DFT results

* quartz (SiO₂) (P3₂21), Ag replacing Si (Ag_Si), charge -1, atom: O with 1 Si at 1.60 Å and 1 Ag at 1.97 Å, 2.0 Å from the defect: DFT-r2SCAN ground-state Bader charge of O -1.30 e, change in O Bader charge relative to the perfect crystal 0.32 e